DFT results

ωB97X predicts that Ba<sub>2</sub>ORbSb (P4/mmm) has a volume of 33.0 Å³/atom.
r²SCAN predicts that Ba<sub>2</sub>CaS<sub>4</sub>Sr (Cmmm) has a volume of 29.6 Å³/atom.
r²SCAN gives Cu2GaPSe4 (I-42m) a volume of 22.5 Å³/atom.
HSE gives As<sub>3</sub>Ir<sub>4</sub>SbTe<sub>4</sub> (Cm) a volume of 21.0 Å³/atom.
r2SCAN+D3(BJ)-ATM gives InN<sub>2</sub>SZr<sub>4</sub> (P-6m2) a volume of 16.1 Å³/atom.
PET-OMAD-S (machine-learned potential) gives LaSbO3 (R3m) a volume of 21.1 Å³/atom.
MACE-MPA-0 (machine-learned potential) gives InN<sub>4</sub>Sc<sub>3</sub> (Pm-3m) a volume of 11.8 Å³/atom.
GAM gives AlGa<sub>3</sub>InSb<sub>5</sub> (R3m) (+1% equibiaxial strain in (0001)) a volume of 33.3 Å³/atom.
N12 predicts that Al<sub>2</sub>As<sub>3</sub>B (P3m1) (uniaxial strain ∥ [0001]: -1%) has a volume of 19.2 Å³/atom.
r2SCAN+D3(BJ)-ATM predicts that In3GaP4 (Amm2) has a volume of 24.1 Å³/atom.
HSEsol+SOC gives Ga4BAs3Sb2 (Cm) a volume of 22.3 Å³/atom.
PET-OMat-S (machine-learned potential) predicts that ZnPd3Cu4 (Im-3m) has a volume of 13.5 Å³/atom.
GGA-PBEsol predicts that GaLiS<sub>4</sub>Zn<sub>2</sub> (I-42m) has a volume of 19.4 Å³/atom.
GGA-PBEsol gives AsRbSe<sub>3</sub> (Immm) a volume of 30.1 Å³/atom.
GGA-PBEsol predicts that Ba<sub>2</sub>CaNa<sub>3</sub>P<sub>2</sub>Sb (Amm2) has a volume of 27.6 Å³/atom.
r2SCAN+rVV10 predicts that In<sub>2</sub>MnS<sub>4</sub>Sn (I-42m) has a volume of 24.1 Å³/atom.